compound  space group  case  method  remark  computed electronic band gap [eV]
La₄Se₃Sn  I4/mmm  -  vdW-DF-C09  -  0.00
GaPdSc(001) surface  Pnma  11.2 Å thick  HSE06  -  0.00
CoRuY₂(110) surface  Fm3̄m  7.1 Å thick  HSE12s  -  0.00
CoPt₅(101̄0) surface  P6̄2m  16.4 Å thick  HISS  -  0.00
AuCu₂Sn₃(101̄0) surface  P3̄m1  10.9 Å thick  HSE06  -  0.00
SrPd2InSi  P4/nmm  -  optB88-vdW  -  0.00
AuGaTe₃(110) surface  P1̄  13.3 Å thick  mTASK  doubtful: so small a gap may close between the k-points  0.07
AlBa₄  I4/m  -  HSE12s  -  0.00
As₂In₆N₃P(101̄0) surface  P31m  5.8 Å thick  HSE06  -  1.06
In2Al2AsSb3  P3m1  (11-20) surface, 8.8 Å film  r²SCAN  -  1.39
Ti6Ir5  Cmmm  -  PBEsol  -  0.00
CoAg2Al2  R3m  -  PBEsol+DMFT  -  0.00
Ca₃GeIn₃Pd₂(101̄0) surface  P6̄2m  6.6 Å thick  HSE06  -  0.00
Pt₃S₂Se₆V  Pm  sheet, 1-layer-thick film  HSE06+D3(BJ)  -  0.98
RuTi₄(112̄0) surface  R3̄m  8.8 Å thick  vdW-DF  -  0.00
Nb4W3Mo4  -  (110) film, about 9 Å thick (on the ordered crystal's own axes), with Co for the outermost W  HSE06  -  0.00
As₂Ni₁₀PbSi  I4/mmm  -  r²SCAN  -  0.00
CNb₂Se₂  P3̄m1  -  HSEsol  -  0.00
AlB₂ (aluminum diboride)  -  (10-11) film, approximately 10 Å thick, with In on the outermost Al sites  LDA  -  0.00
SrPdF6  R-3m  -  WC  -  2.10
Al5Ga3P2Sb6  Pm  -  v2-sregTM  -  0.00
ThNI (thorium nitride iodide)  P4/nmm  sheet, 2-layer  HSE06+D3(BJ)  -  3.82
Ge₄Nb₂Sb₄TaV  I4mm  -  PBEsol  -  0.00
Au3InSb2  I4/mmm  (110) surface, 8.4 Å film  HSE06  -  0.00